Computed values

Compound, Symmetry, Case, Functional, Remark, Li 1s core-level binding energy shift relative to substitutional Li on the Zn site in charge state -1 [eV], Li 1s initial-state CLS vs. Li_Zn (q = -1) [eV], Li 1s XPS shift due to final-state effects (referenced to lithium substituting for zinc in the -1 charge state) [eV]
InGaZnO4, P2/m, "Hf on In's site next to Li on Zn's site, Ga and Zn ordered in rows, charge 0, on the In site with 6 O at 2.17 to 2.23 Å, atom: Li with 5 O at 1.97 to 2.28 Å, part of the defect", r2SCAN ΔSCF, "such values missed their lab check, which had only other elements", 0.42, 0.41, 0.01